Simulation summary

| Crystal | Space group | Case | Theory | Energy of formation [eV] |
|---|---|---|---|---|
| Zn2CoSc3 | P4/mmm | neutral scandium-on-cobalt antisite, 24-atom cell, chemical potentials of the pure elements | PBEsol | 1.97 |
| AgKSiF6 | P312 | neutral interstitial potassium, 27-atom cell, chemical potentials of the pure elements | PBEsol | -0.90 |